columbite Nb$_2$CaO$_6$ by r2SCAN -> clamped-ion permittivity ε$_∞$ computed with the r2SCAN functional 4.37
double perovskite InCa$_2$SbO$_6$ by r2SCAN -> clamped-ion permittivity ε$_∞$ computed with the r2SCAN functional 3.90